Calculated properties

GGA-PBEsol gives In2Ga3P2As3 (space group Imm2) (at 1 GPa) an average electron effective mass of 0.04 mₑ. revTPSS predicts that ordered Sc0.25In0.5Ga0.25N (space group Cm) (at 7.5 GPa) has an average electron effective mass of 0.13 mₑ. PBEsol+D3 gives ordered Ga1.5Al0.5O3 (space group Cm) (+0.8% uniaxial strain along [010]) an average electron effective mass of 0.25 mₑ. r²SCAN predicts that LaPb2TaO6 (space group C2/m) has an average electron effective mass of 0.38 mₑ. GGA-PBEsol predicts that Si2N2O (space group Cmc21) (-4.5% biaxial strain in the (010) plane, other dimensions held) has an average electron effective mass of 0.47 mₑ. GGA-PBE gives YSc2GaN4 (space group R3m) an average electron effective mass of 0.34 mₑ. GGA-PBE predicts that a two-dimensional crystal of BiSbS3 has an average electron effective mass of 0.15 mₑ. LDA predicts that SbSI (space group Pnma) (+2.25% uniaxial strain along [001]) has an average electron effective mass of 0.31 mₑ. r²SCAN predicts that a sheet of SnSe2 (+6% biaxial strain in its plane) has an average electron effective mass of 0.38 mₑ. rVV10 predicts that W2Mo2Te5SSe2 (space group Cm) (+2.4% biaxial strain in the (100) plane, other dimensions held) has an average electron effective mass of 0.83 mₑ. GGA-PBEsol predicts that Ag2TaSbO6 (space group R-3) has an average electron effective mass of 0.29 mₑ. SCAN predicts that Hf2ZrTiO8 (space group Pmm2) (remark: doubtful) has an average electron effective mass of 3.37 mₑ. GGA-PBEsol predicts that ordered Ge0.5Si0.5O2 (space group P21) (-0.8% biaxial strain in the (001) plane) has an average electron effective mass of 0.56 mₑ. rev-vdW-DF2 gives B2NAs (space group P-6m2) (on the lattice of B2NP) an average electron effective mass of 0.08 mₑ. LDA predicts that a two-dimensional crystal of ordered GaSe0.5S0.5 (remark: doubtful) has an average electron effective mass of 0.44 mₑ. r²SCAN gives MgLa2GeO6 (space group P4/mmm) an average electron effective mass of 0.54 mₑ. GGA-PBEsol gives Pb3ZrTi2O9 (space group P4mm) an average electron effective mass of 0.82 mₑ. GLLB-SC gives TiSi3O8 (space group C222) (remark: doubtful) an average electron effective mass of 5.14 mₑ. GGA-PBE predicts that wurtzite AlN (space group P63mc) has an average electron effective mass of 0.30 mₑ. LDA (VWN) predicts that TiSiO4 (space group Cmmm) has an average electron effective mass of 0.82 mₑ. LDA gives SiMoN2H4 (space group Amm2) an average electron effective mass of 1.69 mₑ. GGA-PBE predicts that InAlGaAs3 (space group Cm) (remark: doubtful: the gap is so narrow that the bands may be inverted) has an average electron effective mass of 0.03 mₑ. GLLB-SC gives SnPbHf2O6 (space group Amm2) (+2% biaxial strain in the (010) plane, other dimensions held) an average electron effective mass of 0.41 mₑ. r²SCAN gives InGaO3 (space group Pnma) an average electron effective mass of 0.20 mₑ. GGA-PBE predicts that Li2AgAl3O6 (space group C2/m) has an average electron effective mass of 0.45 mₑ. SCAN predicts that a two-dimensional crystal of Bi2Te2Se (-0.8% biaxial strain in its plane) has an average electron effective mass of 0.10 mₑ. r²SCAN predicts that BaSr2Hf3O9 (space group P4/mmm) has an average electron effective mass of 0.49 mₑ. LDA gives In2Ge2O7 (space group Fd-3m) (-2% biaxial strain in the (001) plane) an average electron effective mass of 0.23 mₑ. GGA-PBE gives Ga6NP5 (space group C222) (+1.2% biaxial strain in the (001) plane) an average electron effective mass of 0.09 mₑ. GGA-PBE predicts that ordered In0.2Ga0.2Al0.6N (space group R3m) (-1% biaxial strain in the (0001) plane) has an average electron effective mass of 0.23 mₑ. GLLB-SC predicts that K2CuBiBr6 (space group Fm-3m) (at 2 GPa) has an average electron effective mass of 0.28 mₑ. GGA-PBEsol predicts that CdBe3F8 (space group C2/m) has an average electron effective mass of 0.61 mₑ.